Simulation summary

* one added water molecule (whole or as two hydroxyls) in amorphous In-Ga oxide (In:Ga = 1:5), charge 0, as two hydroxyls, with O bonded to Ga at 1.85 Å, Ga at 2.17 Å, and O bonded to Ga at 1.87 Å, Ga at 1.94 Å: DFT-r2SCAN (remark: a learned potential made the glass) highest harmonic vibrational frequency of the defect atoms (host fixed) 3359 cm-1, mean Bader atomic charge Q$_B$ of the specified O atoms -1.31 e
* reaction of SiH(CH$_3$)$_3$ with Si$_2$H$_6$ to form CH$_3$Si(CH$_3$)$_2$SiH$_3$ and SiH$_4$ in the gas phase: PBE0-D3(BJ)//ωB97X-D3(BJ) (remark: not checked against measurements) activation enthalpy at 298 K relative to the separated reactants on the singlet surface 242.9 kJ/mol
* amorphous In-Ga oxide (In:Ga = 1:2), In atom (neighbours O at 1.99, 2.07, 2.13 and 2.27 Å; nearest metal Ga at 3.00 Å; 2.29 Å from the defect) at an O vacancy (charge +1; the missing O was bonded to 4 In; nearest metals In at 2.2 Å, In at 2.3 Å, In at 2.3 Å, Ga at 3.3 Å and Ga at 3.6 Å): HSE06 on r2SCAN geometries (remark: a learned potential made the glass; it may ionize in a larger cell; this form is never the stable one in HSE06) site-projected s spin magnetisation (PAW sphere) 0.044 electrons, n$_p$↑ − n$_p$↓ within the atomic PAW sphere 0.024 electrons, d-orbital spin population in the atom's PAW sphere 0.009 electrons
* CH$_3$CH$_2$CHC* dissociation to CH$_3$CHCHC* + H* at the (111) surface of nickel: optB88-vdW//rev-vdW-DF2 (remark: not checked against measurements) ΔE$_r$ (each adsorbed species calculated separately) 0.16 eV
* the aqueous equilibrium [Sn(H2O)5]²⁺ + C6H5N3 ⇌ [Sn(C6H5N3)(H2O)3]²⁺ + 2 H2O, ligand, in any protonation state: benzotriazole: PBE0-D3(BJ)/SMD//B3LYP-D4 with no outer waters (remark: the same calculation in ωB97M-V/SMD missed its lab check; the method's mean absolute error on like measurements is 8.8 log units) log₁₀ K$_{bind}$ (25 °C) 0.3
* fluorinated bixbyite Y2O3(111), with 3.1 bridging F per nm², surface Y atom (bonded to 3 O and 3 F; 1.3 Å below the surface's top heavy atom): HSE06 ΔSCF on r2SCAN+rVV10 geometries (remark: its lab check passed, but had no case like this; its calibration, in a metal, may not carry over; less sure for a transition metal in a compound) yttrium 3d5/2 ionisation energy referred to the vacuum level and calibrated against one measured line 162.19 eV
* TiN (titanium mononitride) in Fm$\bar{3}$m, no. 225, unsupported nanowire of diameter 0.96 nm with its axis along [100], made, 32 atoms/cell, cell formula Ti$_{16}$N$_{16}$: DFT-r2SCAN (remark: not checked against measurements; magnetic here, unlike the bulk, perhaps spuriously) energy per atom relative to the bulk crystal at 0 K 0.468 eV atom⁻¹, energy relative to bulk, normalised to the nominal surface area (T = 0 K) 1.89 J/m2
* amorphous InGaZnO4, Zn atom (bonded to 5 O; 2.49 Å from the defect) at interstitial H (charge -1; as a hydroxyl; nearest metals Zn at 2.4 Å, Ga at 2.4 Å, Zn at 2.5 Å, In at 2.7 Å and In at 2.8 Å): DFT-r2SCAN (remark: not checked against measurements; a learned potential made the glass; metals trap two of the electrons, and in HSE06 such forms are almost never as stable as charge +1; without the cell's charged background, about 0.2 eV higher per unit of positive charge; with the core hole its sign may differ) initial-state contribution to the Zn 1s binding energy shift from the average over Zn atoms in the defect-free film 0.21 eV, initial-state chemical shift of the Zn 1s XPS binding energy from the same atom's defect-free value -0.07 eV
* bare Mo(110), reaction MeSO3H → O3SMe* + H* (by O-H scission; MeSO3H = methanesulfonic acid), 1.12 nm² cell: rev-vdW-DF2//r2SCAN+rVV10 (remark: not checked against measurements) reaction energy from the separated reactants to the adsorbed products, with the surface annealed -3.16 eV
* gas-phase reaction P(CF3)Cl2 → PCl2 + CF3: a collision-limit estimate on r2SCAN-D4//PBE0-D3(BJ) (remark: not checked against measurements) log10(k∞,max/s⁻¹) at 200 °C -7.3, log10(k∞,max/s⁻¹) at 300 °C -2.7, log10(k∞,max/s⁻¹) at 400 °C 0.6
* a-Ga$_2$O$_3$, Ga atom (bonded to 6 O; to 5 O without the defect; 3.84 Å from the defect) at an O vacancy holding one H (charge -1; as H on metal; the missing O was bonded to 3 Ga; nearest metals Ga at 1.7 Å, Ga at 1.9 Å, Ga at 2.2 Å, Ga at 2.7 Å and Ga at 3.2 Å): DFT-r2SCAN (remark: not checked against measurements; a learned potential made the glass; metals trap two of the electrons, and in HSE06 such forms are almost never as stable as charge +1; without the cell's charged background, about 0.2 eV higher per unit of positive charge; with the core hole its sign may differ) initial-state contribution to the Ga 1s binding energy shift from the average over Ga atoms in the defect-free film -0.22 eV, initial-state chemical shift of the Ga 1s XPS binding energy from the same atom's defect-free value -0.02 eV
* amorphous In2O3, In atom (bonded to 5 O; to 4 O without the defect; 2.64 Å from the defect) at interstitial H (charge -1; as a hydroxyl; nearest metals In at 2.6 Å, In at 2.7 Å, In at 2.8 Å, In at 2.8 Å and In at 3.1 Å): DFT-r2SCAN (remark: such values missed their lab check, which had only other elements; a learned potential made the glass; it may ionize in a larger cell; metals trap two of the electrons, and in HSE06 such forms are almost never as stable as charge +1; includes a lasting rearrangement of the glass; the sign means little, as η is near 1) nuclear quadrupole interaction constant C_Q(¹¹⁵In) 186 MHz, quadrupolar asymmetry parameter η$_Q$ 0.91
* MoC (molybdenum monocarbide) in P$\bar{6}$m2, no. 187, vacancy-assisted Al migration, Mo-site substitutional–vacancy pair, vacancy also on the Mo site: DFT-r2SCAN q$_{Bader}$(Al) at the transition state 2.38 e, magnetic moment of Al at the transition state 0.0 μB, V$_{rel}$ (saddle point) 0.3 Å^3, minimum Al-C distance at the transition state 2.19 Å, minimum Al-Mo distance at the transition state 2.80 Å
* the aqueous oxidation of the In-P bond of InCl2(H2O)-PH2 (a cluster model of InP) by Br2, 3 further explicit waters, etchant at 1 mol/L, multistep oxidation: ωB97M-V/SMD//B3LYP-D4 (remark: this method missed its lab check; no saddle was found, so a constrained structure stands in for it; includes the metal's uptake of water; the metal may hold too few waters) Gibbs energy of the first transition state relative to the separated reactants (P-Br forms and Br-Br breaks, 25 °C) 23.5 kJ/mol
* one tungsten atom incorporated on the nickel sublattice of NiAl at 0.2 Å below the Al/Ni-terminated (110) face: rev-vdW-DF2 vertical position of W above the clean surface's outermost atoms 0.02 Å, off-center displacement of W 0.22 Å, r(W–nearest Al) 2.59 Å, r(W–nearest Ni) 2.86 Å, net Bader charge of W -1.89 e, maximal displacement magnitude among host atoms 0.13 Å
* amorphous oxide with a metal composition of In:Ga:Zn = 3:2:1, O atom (neighbours Ga at 1.96 Å (which has 5 O), Ga at 1.97 Å (5 O), In at 2.21 Å (4 O), In at 2.28 Å (6 O); 3.82 Å from the defect) at an O vacancy holding one H (charge 0; as H on metal; the missing O was bonded to 1 In, 1 Ga and 1 Zn; nearest metals Ga at 1.9 Å, In at 2.0 Å, Zn at 2.3 Å, In at 2.8 Å and Ga at 3.0 Å): DFT-r2SCAN (remark: not checked against measurements; a learned potential made the glass; it may ionize in a larger cell; this form is never the stable one in HSE06) ¹⁷O isotropic hfcc -66.8 MHz, principal ¹⁷O hyperfine coupling constant of smallest magnitude -56.9 MHz, principal ¹⁷O hyperfine coupling constant of intermediate magnitude -56.9 MHz, largest-magnitude principal component of the oxygen-17 hyperfine interaction -86.7 MHz